First-principles data

SrMgCdAs₂O₈ [No. 146]
functional: SevenNet-l3i5 (machine-learned potential)
formation energy: -1.80 eV/atom

GaInAsSb [No. 25]
functional: hybrid DFT (HSE06)
remark: doubtful: it includes the strain energy of another functional's geometry
formation energy: -0.28 eV/atom

rubidium sodium scandium sulfide (RbNa₂Sc₃S₆) [No. 8]
functional: DFT (PBEsol)
formation energy: -1.75 eV/atom

Hf2TeSe [Imma]
functional: rev-vdW-DF2
remark: doubtful: it includes the strain energy of another functional's geometry
formation energy: -0.87 eV/atom

B₂PSb [No. 160]
functional: DFT (r2SCAN)
formation energy: 0.08 eV/atom

yttrium gallium selenide (YGaSe₂) [No. 166]
functional: DFT-LDA
formation energy: -1.26 eV/atom

CoGaGe [F-43m]
functional: SevenNet-l3i5 (machine-learned potential)
formation energy: -0.21 eV/atom

Na₃ScP₂O₈ [No. 12]
functional: DFT (r2SCAN)
formation energy: -2.75 eV/atom

strontium iridium copper nitride (Sr₂IrCuN₂) [No. 47]
functional: DFT (r2SCAN)
formation energy: -0.62 eV/atom

niobium molybdenum aluminum carbide (Nb₃Mo₃Al₂C₄) [No. 156]
functional: DFT-LDA
remark: doubtful: it includes the strain energy of another functional's geometry
formation energy: -0.31 eV/atom

chromium aluminum indium boride (Cr₄AlInB₄) [No. 12]
functional: OFR2
formation energy: -0.25 eV/atom

NbPd₂ intermetallic [No. 71]
functional: DFT (PBEsol)
formation energy: -0.46 eV/atom

Cd4SSeTe2 [R3m]
functional: hybrid DFT (HSE06)
formation energy: -0.65 eV/atom

TiTa3Si2 [Fmm2]
functional: hybrid DFT (HSE06)
formation energy: -0.71 eV/atom

HfSnS₂Se₂ [No. 8]
functional: DFT-LDA
remark: doubtful: it includes the strain energy of another functional's geometry
formation energy: -0.89 eV/atom

NaKInGaF₆ [No. 216]
functional: DFT-LDA
formation energy: -2.75 eV/atom

Cu₃AgGe₂S₄Te₂ [No. 1]
functional: DFT-LDA
remark: doubtful: it includes the strain energy of another functional's geometry
formation energy: -0.26 eV/atom

SrMgAg2Si2 [P-3m1]
functional: DFT (r2SCAN)
formation energy: -0.22 eV/atom

BaCaGa intermetallic [No. 107]
functional: PET-OMAD-S (machine-learned potential)
formation energy: -0.27 eV/atom

HgScAu2Si2 [P-6m2]
functional: vdW-DF-cx
formation energy: -0.39 eV/atom

Pb₃CGe₂ [No. 119]
functional: MACE-MPA-0 (machine-learned potential)
formation energy: 0.69 eV/atom

FePtCu2 [P4mm]
functional: TM
remark: doubtful: it includes the strain energy of another functional's geometry
formation energy: -0.03 eV/atom

lanthanum gold sulfide (La₅AuS₈) [No. 82]
functional: DFT (r2SCAN)
formation energy: -2.19 eV/atom

ScAu₄Sn intermetallic [No. 191]
functional: optB88-vdW
remark: doubtful: it includes the strain energy of another functional's geometry
formation energy: -0.35 eV/atom